First-principles data

Q: What does r²SCAN give for Mo3Se2S2 (No. 12)?
A: The formation enthalpy is -0.60 eV atom⁻¹.

Q: What does r2SCAN+D3(BJ) give for vanadium(IV) sulfide (VS2) (No. 160) (at p = 0.5 GPa)?
A: The a-axis lattice constant is 3.164 angstrom, the c-axis lattice parameter is 17.79 angstrom, the calculated density is 3.717 g cm⁻³, the mean nearest-neighbor separation is 2.348 angstrom and the S-site bond length averaged over the 3 nearest neighbours is 2.349 angstrom.

Task: estimate the rVV10 result for OsF2I2 (Cmmm).
Answer: formation enthalpy -1.09 eV atom⁻¹

Task: estimate the PET-OMat-S (machine-learned potential) result for MgLa2NiIn (P4/mmm).
Answer: atomic volume 28.3 Å³ per atom